transition-state theory on RPBE with r2SCAN+rVV10's prefactor predicts that an individual Bi adatom at the Cu(111) B-step with triangular microfacets (remark: the same calculation in r2SCAN+rVV10 missed its lab check on barriers) has a rate per path of hopping along the step's foot (25 °C) of 1.8e+07 s⁻¹, a rate per path of hopping along the step's foot (100 °C) of 1.6e+08 s⁻¹, a rate per path of hopping along the step's foot (250 °C) of 2.1e+09 s⁻¹ and a rate per path of hopping along the step's foot (400 °C) of 8.5e+09 s⁻¹.

transition-state theory on r2SCAN+rVV10 gives the isolated Ni adatom on Ir(111) at an A step (square microfacet) (remark: this method missed its lab check on barriers; functionals disagree on its spin) a rate per path of hopping along the step's foot (25 °C) of 0.13 s⁻¹, a rate per path of hopping along the step's foot (100 °C) of 75 s⁻¹, a rate per path of hopping along the step's foot (250 °C) of 110000 s⁻¹ and a rate per path of hopping along the step's foot (400 °C) of 5.9e+06 s⁻¹.

transition-state theory on PBEsol predicts that the isolated Pd adatom on Zn(0001) at an A step (square microfacet) (remark: the same calculation in r2SCAN+rVV10 missed its lab check on barriers; the adatom is metastable, as it's lower once it enters or rearranges the surface; the prefactor is assumed, and may be tenfold off) has a rate per path of hopping along the step's foot (25 °C) of 1.5e+09 s⁻¹, a rate per path of hopping along the step's foot (100 °C) of 1e+10 s⁻¹, a rate per path of hopping along the step's foot (250 °C) of 9.5e+10 s⁻¹ and a rate per path of hopping along the step's foot (400 °C) of 3.5e+11 s⁻¹.

transition-state theory on PBEsol gives the isolated Ag adatom on Hf(0001) at an A step (square microfacet) (remark: the same calculation in r2SCAN+rVV10 missed its lab check on barriers) a rate per path of hopping along the step's foot (25 °C) of 1.1e+07 s⁻¹, a rate per path of hopping along the step's foot (100 °C) of 1.3e+08 s⁻¹, a rate per path of hopping along the step's foot (250 °C) of 2.1e+09 s⁻¹ and a rate per path of hopping along the step's foot (400 °C) of 9.7e+09 s⁻¹.